Computed values

crystal & symmetry & theory & a-axis lattice constant [Å] & density [g/cc] & mean nearest-neighbour (NN) spacing [Å] & average bond length from Pt to its 12 closest atoms [Å] & measured \\
\hline
Pt3Al & Pm-3m & DFT-r2SCAN & 3.891 & 17.26 & 2.751 & 2.751 & a = 3.876 Å (Cu3Au type); Pt3Al (phase not stated): density = 17.453 g/cm³ (X-ray) \\